Calculated properties

formula & space group & method & remark & result \\
\hline
Cu2AgNi3O6 & C2/m & LDA & doubtful: it includes the strain energy of another functional's geometry & formation energy from the elements -0.96 eV per atom \\
W$_{2}$Mo & Cmcm, No. 63 & r²SCAN & - & lattice parameter along the a axis 3.169 angstrom; unit-cell edge length b 13.44 angstrom; cell length c 4.474 angstrom; crystal density 16.16 g cm⁻³; ⟨d$_{NN}$⟩ 2.741 angstrom; separation of the closest pair of atoms 2.741 angstrom \\